Computed values

surface reaction SiH$_{2}$F_ads → SiHF_ads + H_ads on NiSi(010) terminated by both Ni and Si atoms (axis convention b < a < c)
functional: rev-vdW-DF2
remark: this method missed its lab check; a bond is so stretched that an adsorbate may be little more than its pieces; the saddle has no imaginary mode on a rigid slab; the barrier may be too low, as DFT didn't follow the whole path
forward activation barrier from the adsorbed reactant: 0.17 eV

reaction HF* → F* + H* on Si-terminated MnP-type RhSi(011) (axes b < a < c) precovered with 10.1 F per nm², in-plane cell area 1.58 nm²
functional: r2SCAN+rVV10//rev-vdW-DF2
remark: the same calculation in rev-vdW-DF2 missed its lab check on clean surfaces' barriers; the surface itself rearranges; the layer rearranges into a lower form than its reference; the layer has a lower arrangement that the search missed; counts from the reactant's rearranged layer; the top may be too high, as its layer is in a higher form than the reactant's; may include a further rebuilding of the surface
forward activation barrier from the adsorbed reactant: 0.49 eV

reaction Al(acac)(CH3)2* → Al(acac)(CH3)* + CH3* on Al/Cu-terminated θ-CuAl2(101), acac: acetylacetonate
functional: r2SCAN+rVV10//rev-vdW-DF2
remark: the same calculation in rev-vdW-DF2 missed its lab check
forward activation barrier from the adsorbed reactant: 0.59 eV
E$_{TS}$ − E(gas-phase reactant): -0.73 eV

reaction Hf(NH2)CpCl* → Hf(HCl)Cp(NH)* on Hf/N-terminated HfN(100)
functional: rev-vdW-DF2
remark: this method missed its lab check; the path's real top is probably higher; probably too high; only an estimate, as no saddle converged; the top lies below the separated reactants or products
forward activation barrier from the adsorbed reactant: 2.86 eV

the reaction Ti(CH3)Cl3* → Ti(CH2)Cl3* + H* on Al-terminated γ-TiAl(110) precovered with 8.8 Cl per nm², 1.37 nm² cell
functional: optB88-vdW//rev-vdW-DF2
remark: the same calculation in rev-vdW-DF2 missed its lab check on clean surfaces' barriers; the surface itself rearranges; the layer rearranges into a lower form than its reference; an adsorbed state may be short-lived; the layer has a lower arrangement that the search missed; counts from the reactant's rearranged layer; the search may have missed a lower arrangement of the layer; may include a further rebuilding of the surface; the layer is metastable
forward activation barrier from the adsorbed reactant: 1.39 eV

Ti(CH$_{3}$)Cl$_{3}$* → Ti(CH$_{3}$)Cl$_{2}$* + Cl* step on Al-terminated Al$_{3}$Ti(110) at a CH$_{3}$ precoverage of 7.1 nm⁻², in-plane cell area 1.4 nm²
functional: r2SCAN+rVV10//rev-vdW-DF2
remark: the same calculation in rev-vdW-DF2 missed its lab check on clean surfaces' barriers; an adsorbed state may be short-lived; the layer has a lower arrangement that the search missed; the surface itself rearranges; the layer rearranges into a higher form than its reference, and a lower one may exist; the search may have missed a lower arrangement of the layer; the layer is metastable; a lower path may have been missed; only an estimate, as no saddle converged
forward activation barrier from the adsorbed reactant: 1.66 eV

CH$_{3}$CH$_{2}$I* → CH$_{2}$CH$_{2}$I* + H* on Ru(0001) precovered with 2.0 CH$_{2}$CHCHCH$_{2}$/nm², in-plane cell area 1.02 nm²
functional: RPBE//rev-vdW-DF2
remark: the saddle is mainly another motion than the bond's breaking; further bonds break past the saddle; the top lies below the separated reactants or products
forward activation barrier from the adsorbed reactant: 0.16 eV

surface reaction Al(C$_{2}$H$_{5}$)Cl* → Al(C$_{2}$H$_{5}$)* + Cl* on aluminum-terminated D023-ZrAl$_{3}$(110)
functional: RPBE//rev-vdW-DF2
forward activation barrier from the adsorbed reactant: 0.10 eV

SiCl$_{4}$* ⟶ SiCl$_{3}$* + Cl* on a 9.1 nm⁻² Cl-precovered, Si-terminated NbSi$_{2}$(10$\bar{1}$2) surface, in-plane cell area 1.53 nm²
functional: RPBE//rev-vdW-DF2
remark: the surface itself rearranges; the layer rearranges into a lower form than its reference; the layer has a lower arrangement that the search missed; the barrier may be too high, as the path starts above the reactants' lowest state; counts from the reactant's rearranged layer; the top may be too high, as its layer is in a higher form than the reactant's; the search may have missed a lower arrangement of the layer; may include a further rebuilding of the surface; the barrier may be too low, as DFT didn't follow the whole path; the reactant is unbound in this method, so this means little
forward activation barrier from the adsorbed reactant: 2.89 eV

the reaction CoCp2* → Co(Cp)* + (Cp)* on Co/Si-terminated CoSi(100) precovered with 14.1 Si per nm², 1.56 nm² cell
functional: RPBE//rev-vdW-DF2
remark: DFT didn't follow the whole path
forward activation barrier from the adsorbed reactant: 1.82 eV
E$_{TS}$ − E(gas-phase reactant): 1.42 eV

MoOI$_{2}$_ads → MoOI_ads + I_ads on silicon-terminated Mo$_{5}$Si$_{3}$(110)
functional: rev-vdW-DF2
remark: this method missed its lab check; the barrier may be too low, as DFT didn't follow the whole path
forward activation barrier from the adsorbed reactant: 1.02 eV

the reaction SiH(CH3)3* → SiH(CH3)2* + CH3* on Mo(110) precovered with 8.0 Cl per nm², 1.12 nm² cell
functional: optB88-vdW//rev-vdW-DF2
remark: the same calculation in rev-vdW-DF2 missed its lab check on clean surfaces' barriers; the barrier may be too high, as the path starts above the reactants' lowest state; the layer rearranges into a higher form than its reference, and a lower one may exist
forward activation barrier from the adsorbed reactant: 2.58 eV
E$_{TS}$ − E(gas-phase reactant): 2.08 eV
ΔE$_{TS}$ relative to the clean surface (gas-phase reference for both): 1.69 eV

reaction TaH2(NH3)Cp2* → TaH2Cp2* + NH3* on N-terminated ε-TaN(10-11)
functional: rev-vdW-DF2
remark: this method missed its lab check; an adsorbate's ring lies on the surface, and has nearly left its metal
forward activation barrier from the adsorbed reactant: 0.71 eV

the reaction Rh(acac)3* → Rh(acac)2* + acac* on Rh(111) precovered with 11.4 Al per nm², 1.57 nm² cell, acac: acetylacetonate
functional: r2SCAN+rVV10//rev-vdW-DF2
remark: the same calculation in rev-vdW-DF2 missed its lab check on clean surfaces' barriers; the surface itself rearranges; the layer has a lower arrangement that the search missed; the barrier may be far too high, as the path may not begin at the reactant's lowest pose; the search may have missed a lower arrangement of the layer; the path may rise further; only an estimate, as no saddle converged; the slab's lower magnetic state isn't used; further bonds break past the saddle
forward activation barrier from the adsorbed reactant: 3.69 eV

CH$_{3}$CO* → CH$_{3}$* + CO* on Ir(100)
functional: rev-vdW-DF2
remark: this method missed its lab check
forward activation barrier from the adsorbed reactant: 1.29 eV

decomposition of adsorbed SiI$_{2}$N(CH$_{3}$)$_{2}$ to adsorbed N(CH$_{3}$)$_{2}$ and adsorbed SiI$_{2}$ on Si/Ti-terminated Ti$_{5}$Si$_{3}$(0001)
functional: RPBE//rev-vdW-DF2
remark: the program warned about an electronic state
forward activation barrier from the adsorbed reactant: 1.19 eV